Calculated properties

* adsorbate-free Re(0001), reaction H2O → OH* + H* (dissociative adsorption), 1.05 nm² cell: r2SCAN+rVV10 R(H-O) in the transition-state geometry, bond broken 1.38 Å, lower limit of the transition-state imaginary frequency 1292 1/cm
* hydroxylated beta-Ga2O3 (010) surface with 5.8 terminal and 5.8 bridging OH groups per square nanometre, reaction O-H* + Ti(OiPr)4 → O-Ti(OiPr)3* + iPrOH (first ligand exchange), 1.37 nm² cell: r2SCAN+rVV10 (remark: crowded by its periodic images) d(H–O) at the TS (bond formed) 1.34 Å, d(Ti–O) at the TS (bond formed) 2.14 Å, R(O-H) in the transition-state geometry, bond broken 1.13 Å, R(Ti-O) in the transition-state geometry, bond broken 2.11 Å, lower limit of the transition-state imaginary frequency 222 1/cm